DFT results

According to r2SCAN with HSE06's shift, Ga12Ge7Te43S38 glass (at.%) (remark: a learned potential made the glass) has a refractive index at 1550 nm of 3.584.
At the r2SCAN with HSE06's shift level, Ag15Sb35Se50 glass (at.%) (remark: a learned potential made the glass) shows a refractive index at 1550 nm of 3.794.